First-principles data

HSE run on α-Al2O3 (R-3c), F on O's site next to F on O's site, charge -1, spin 1/2, about C1 symmetry, nucleus: O with 3 Al at 1.82 to 1.89 Å, 2.45 Å from the atom with the most spin (remark: this charge is never the stable one) finished: p-orbital spin population in the atom's PAW sphere = 0.028 electrons
HSE run on ferroelectric orthorhombic hafnium oxide, substitutional Al impurity at the Hf site complexed with H in an interstitial position, charge +1, spin 1/2, about C1 symmetry, nucleus: O with 3 Hf at 2.08 to 2.20 Å and 1 O at 2.29 Å, 2.29 Å from the atom with the most spin (remark: a lower, rearranged state exists; the electron may be partly the host's own) finished: p-orbital spin population in the atom's PAW sphere = 0.279 electrons
HSE run on wurtzite aluminum nitride, substitutional Hf impurity at the Al site complexed with a substitutional Si impurity at the Al site, charge +1, spin 1/2, about C1 symmetry, nucleus: N with 1 Si at 1.73 Å, 2 Al at 1.92 to 1.94 Å and 1 Hf at 2.13 Å, 2.13 Å from the atom with the most spin (remark: sensitive to the k-mesh) finished: p-orbital spin population in the atom's PAW sphere = 0.007 electrons
HSE run on monoclinic zirconia (P21/c, No. 14), substitutional W impurity at the Zr site, charge -1, spin 3/2, about C1 symmetry, nucleus: O with 3 Zr at 2.13 to 2.28 Å and 1 W at 2.20 Å, 2.2 Å from the atom with the most spin finished: p-orbital spin population in the atom's PAW sphere = 0.018 electrons